Computed values

rhombohedral Ge₃Si₃N₈ [No. 146], Sb replacing Ge (SbGe), 1/6 substitution; PW91; calculated largest eigenvalue gap in the neighborhood of the Fermi level 1.728 eV; calculated energy separation between the highest filled and lowest empty states 0.000 eV